With DFT (r2SCAN), we obtain for a (211) slab of tetragonal TiMnGa2 (space group P4/mmm) an E_surf of 1.59 J/m2.

With DFT (r2SCAN), we obtain for triclinic Rb3SiO3(NH2) (space group P-1) a mass density of 3.63 g cm⁻³, a decomposition energy (negative if stable) of -7 meV per atom and a cohesive energy of 4.16 eV atom⁻¹.

Calculations on cubic Ni21Sn2P6 (space group Fm-3m) with DFT (r2SCAN) yield a cell volume per atom of 11.5 Å3/atom.

Calculations on triclinic In8Al16O35(CO) (space group P1) with DFT (r2SCAN) yield an E_form of -2.59 eV atom⁻¹.

With DFT (r2SCAN), we obtain for orthorhombic La3Sn2O (space group Pnma) a net magnetization of 0.00 μ_B/atom.

Calculations on antiperovskite Ca3SbN with r2SCANh yield a calculated Eg^dir of 1.22 eV, a calculated band-gap energy (incl. SOC) of 1.10 eV, a mass density of 3.73 g cm⁻³ and a decomposition energy (negative if stable) of -144 meV per atom.

Calculations on monoclinic PrIO5 (space group C2/c) with hybrid DFT (HSE06) (remark: 4f levels left out) yield a calculated Eg^dir of 3.34 eV and a calculated band-gap energy (incl. SOC) of 3.14 eV.

With G₀W₀@r2SCAN, before the exciton, we obtain for corundum-type Mg4Ta2O9 a calculated G0W0 band gap without excitonic effects of 6.94 eV.

Calculations on Bi on Ge's site in chalcopyrite ZnGeP2 (space group I-42d) with r2SCAN, against HSE06's band edges yield a depth of the donor charge transition level from the CBM of 0.95 eV, an acceptor ionization energy of 1.49 eV, a depth of the defect's deepest level from the nearer band edge of 0.94 eV, a defect emission peak energy of 0.77 eV and a classical barrier for nonradiative carrier capture of 0.86 eV.

Calculations on a (01-12) slab of rhombohedral Ba2Mg7 (space group R-3m) with r2SCAN+rVV10 yield an E_surf of 0.67 J/m2.

With DFT (r2SCAN), we obtain for cubic NiAl2 (space group Fm-3m) a calculated electronic band gap of 0.00 eV.

With hybrid DFT (HSE06), we obtain for inverse spinel NiFe2O4 (space group Imma) a calculated electronic band gap of 2.52 eV.